At the PW91 level, ZrTi3O8 [Cm] shows a theoretical smallest direct gap of 2.623 eV. At the TASK level, Cs2TiCl6 [Fm-3m] shows a theoretical smallest direct gap of 2.983 eV. In the lab, unstrained In2O3 (cubic, Ia-3) shows a band gap of 2.8 eV. At the HSE06@PBE level, corundum-type In₂O₃ (-2% biaxial strain parallel to (0001)) shows a theoretical smallest direct gap of 2.797 eV. At the LDA level, BiSbTe₃ [Cc, #9] shows a theoretical smallest direct gap of 0.418 eV.